First-principles data

Formula & Functional & Remark & Adsorption energy from the free atom (negative if bound) [eV] \\
\hline
single Co adatom on the Nb(100) surface & RPBE & the same calculation in r2SCAN+rVV10 missed its lab check on metal adatoms & -4.617 \\